HSE06 hybrid DFT predicts that a film, in (111) orientation, of TaRh₃ (thickness ~11 Å, Pd replacing the outermost Rh atoms) has a work function φ of 5.1 eV.

HSE06 hybrid DFT predicts that the (112̄0) surface of LuTeH in P6̄m2 (thickness t = 7.7 Å) has a calculated E_gap of 2.2 eV.

rVV10 predicts that Mo₃S₂Se₃Te in Cm has a lowest zone-center optical phonon frequency (negative if imaginary) of 89.19 cm⁻¹.

TASK predicts that a two-dimensional crystal of InSbS in Cm (1 ML) (remark: doubtful) has an electron effective mass of 0.44 m_e.

rMS-RPBEl gives Mg₃Hf₂ in R3̄m a DOS within ~0.4 eV of EF of 0.635 states/eV per atom.

DFT (PBEsol) predicts that the Sc_Zr defect in ZrRuNiIn in F4̄3m (on 1 of 8 sublattice sites) has a substitution energy E_sub of -0.1 eV.

r2SCAN meta-GGA predicts that the P_C defect (next to 6 Hf) in Hf₂Nb₂WC₅ in R3m (on 1 of 20 sublattice sites) has a substitution energy E_sub of 1.3 eV.

PET-OMat-S (machine-learned potential) gives Ca₂Mn₃FeC₄ in C2 a bulk modulus B0 of 178 GPa.

r²SCAN+rVV10 predicts that the (001) surface of Pd₂Te in I4/mmm (thickness t = 12.3 Å) has a DOS within ~0.2 eV of EF of 0.526 states/eV per atom.

DFT (PBEsol) predicts that the (110) surface of FeCo₄Al₃ in P4/mmm (thickness t = 8.0 Å) has a net magnetic moment μ of 0.6 μB per atom.

r2SCAN meta-GGA predicts that pyrite-type GeN2 in Pa-3 has a calculated largest gap near EF of 2.938 eV and a calculated gap between the highest occupied and lowest unoccupied levels of 2.938 eV.

GFN1-xTB (tight binding) gives the Sn_Ti defect in a sheet of ZrTi₃Se₈ (on 1 of 9 sublattice sites) a calculated gap between the highest occupied and lowest unoccupied levels of 0.000 eV.